Relaxed structures from a DFT study of these cases:
- the A step (close-packed, with a square microfacet) on the (111) surface of Co (Fm-3m); unreconstructed, one layer high, from the vicinal (335) surface with terraces 7.8 Å wide
- the (335) surface of Co (Fm-3m); unreconstructed, vicinal to (111)

They can include metastable forms, forms that only their symmetry keeps from distorting, and reference structures, such as a clean host or a free molecule. Many lattices were held, and may come from another functional.

A slab (33 Co atoms, net moment 54 μB), relaxed in PBEsol:
33
Lattice="2.4482 0 0 1.2241 8.027 0 0 0 28.9" pbc="T T F"
Co 1.224 7.31 6.109
Co 1.224 1.3 6.596
Co 2.448 3.348 7.1
Co 1.224 5.403 7.536
Co 2.448 7.464 8.116
Co 2.448 1.493 8.636
Co 1.224 3.539 9.155
Co 2.448 5.591 9.669
Co 1.224 7.655 10.241
Co 1.224 1.687 10.762
Co 2.448 3.739 11.285
Co 1.224 5.789 11.8
Co 2.448 7.84 12.34
Co 2.448 1.867 12.864
Co 1.224 3.92 13.391
Co 2.448 5.972 13.919
Co 0 0 14.45
Co 1.224 2.055 14.981
Co 2.448 4.107 15.509
Co 1.224 6.16 16.036
Co 1.224 0.187 16.56
Co 2.448 2.238 17.1
Co 1.224 4.288 17.615
Co 2.448 6.34 18.138
Co 2.448 0.372 18.659
Co 1.224 2.436 19.231
Co 2.448 4.488 19.745
Co 1.224 6.534 20.264
Co 1.224 0.563 20.784
Co 2.448 2.624 21.364
Co 1.224 4.679 21.8
Co 2.448 6.727 22.304
Co 2.448 0.717 22.791

A slab (24 Co atoms, net moment 39.7 μB), relaxed in PBEsol:
24
Lattice="2.4482 0 0 1.2241 8.027 0 0 0 24.1" pbc="T T F"
Co 0.612 0.498 6.095
Co 1.836 2.515 6.576
Co 3.06 4.566 7.072
Co 1.836 6.621 7.504
Co 1.836 0.656 8.105
Co 0.612 2.707 8.614
Co 1.836 4.751 9.128
Co 3.06 6.8 9.636
Co 0.612 0.84 10.23
Co 1.836 2.902 10.746
Co 3.06 4.956 11.261
Co 1.836 7.004 11.769
Co 1.836 1.023 12.331
Co 0.612 3.071 12.839
Co 1.836 5.125 13.354
Co 3.06 7.187 13.87
Co 0.612 1.227 14.464
Co 1.836 3.276 14.972
Co 3.06 5.32 15.486
Co 1.836 7.371 15.995
Co 1.836 1.406 16.596
Co 0.612 3.461 17.028
Co 1.836 5.512 17.524
Co 3.06 7.529 18.005
